Simulation summary

formula & space group & system & theory & remark & result & experimental value \\
\hline
B2 CoAl & Pm-3m & on the lattice of CoFe & PBEsol & - & DOS near E_F (about ±0.2 eV) 0.384 states/eV per atom; avg. Fermi velocity v_F 3.126 10⁵ m/s; largest on-site spin moment 0.000 Bohr magnetons & - \\
MoSeTe & P6̄m2, hexagonal & biaxial ε_∥ = -3%, (0001) plane & rev-vdW-DF2 & - & relative change in the (0001) interplanar spacing 1.546 % & - \\
AgAuPb₃ & C2, monoclinic & uniaxial [001] strain of -3% & LDA & - & theoretical band gap 0.00 eV & - \\
Li4SnCO6 & C2 & at 16 GPa & LDA & - & theoretical minimum direct band gap 3.819 eV & - \\
4H-ZnS & P63mc & - & B3LYP & - & theoretical minimum direct band gap 3.732 eV & band gap 3.85 eV (4H) \\
B₄MoW & R3̄m, rhombohedral & - & LDA & - & theoretical band gap 0.00 eV & - \\
alpha-PbO2-type SnO2 & Pbcn & -1.5% uniaxial strain along [100] & PET-OMat-S (machine-learned potential) & - & strain energy per atom 1.167 meV per atom; applied uniaxial stress (σ > 0 for tension) -1.986 GPa & - \\
Bi₅SbSe₄Te₅ & Cm, monoclinic & biaxially strained by +2.4% in the (001) plane, cell otherwise fixed & PBE+D3(BJ) & - & strain energy per atom 10.32 meV per atom; avg. in-plane stress (+ = tension) 2.128 GPa & - \\
Ti (titanium) & Im3̄m, cubic & - & optB88-vdW & doubtful: the cell is unstable against strain in DFT & c11 94.09 GPa; c12 115.1 GPa; c44 34.06 GPa & - \\
Al₂GaInO₆ & P3̄m1, trigonal & fixed Sc₂InGaO₆ cell & PBEsol & - & hole effective mass (harmonic mean over directions) 1.418 mₑ & - \\
GeZn₃ & I4/mmm, tetragonal & - & PBE & - & DOS near E_F (about ±0.2 eV) 0.343 states/eV per atom; avg. Fermi velocity v_F 12.44 10⁵ m/s & - \\
NbTiGe2 & Pmmm & on the lattice of HfTiGe2 & AM05 & - & DOS near E_F (about ±0.4 eV) 0.627 states/eV per atom & - \\
N₂TaZr & P3̄m1, trigonal & - & PBEsol & - & DOS near E_F (about ±0.2 eV) 0.424 states/eV per atom; avg. Fermi velocity v_F 4.938 10⁵ m/s & - \\
AlGa₃In₂N₆ & P3m1, trigonal & biaxial ε_∥ = +1.6%, (112̄0) plane & PBE+D3 & - & hole effective mass (harmonic mean over directions) 0.300 mₑ & - \\
berlinite (aluminum orthophosphate) & P3₁21, trigonal & uniaxial [112̄0] strain of +3% & LDA & doubtful & hole effective mass (harmonic mean over directions) 4.678 mₑ & - \\
T′-lanthanum copper oxide & I4/mmm, tetragonal & - & PBE & - & theoretical density 6.583 g/cm^3; ⟨d_NN⟩ 2.221 Å; unit-cell edge length a 4.019 Å; cell parameter along the c axis 12.66 Å; La-site bond length averaged over the 4 nearest neighbours 2.380 Å & a = 3.81, c = 13.18 Å (tetragonal); La2CuO4 (Cmce): density 7.03 g/cm³ (single crystal, annealed in N2) \\